DFT results

1. fluorite cadmium(II) fluoride in No. 225, (111) face: r2SCAN meta-GGA adsorption energy of NH3 by the try's functional -0.89 eV